Compound & Space group & Functional & Result \\
\hline
Ta$_{5}$MoN$_{6}$ & P-6m2, No. 187 & PET-OMat-S (machine-learned potential) & elastic modulus C$_{44}$ 174.1 GPa; ν (Hill average) 0.251; longitudinal sound velocity v$_{l}$ (polycrystalline) 6.668 km/s; polycrystalline transverse sound velocity 3.844 km/s; elastic-constant Debye temperature T$_{D}$ 574.4 K \\
Fe2Co3Ni3 & P4mm & PET-OMat-S (machine-learned potential) & elastic modulus C$_{44}$ 130.7 GPa; ν (Hill average) 0.285; longitudinal sound velocity v$_{l}$ (polycrystalline) 5.717 km/s; polycrystalline transverse sound velocity 3.137 km/s; elastic-constant Debye temperature T$_{D}$ 468.1 K \\
NbMoCN & P3m1, No. 156 & PET-MAD-S 1.6 (machine-learned potential) & elastic modulus C$_{44}$ 143.1 GPa; ν (Hill average) 0.261; longitudinal sound velocity v$_{l}$ (polycrystalline) 7.437 km/s; polycrystalline transverse sound velocity 4.229 km/s; elastic-constant Debye temperature T$_{D}$ 639.4 K \\
Al2NP & P-6m2 & rVV10 & elastic modulus C$_{44}$ 12.66 GPa \\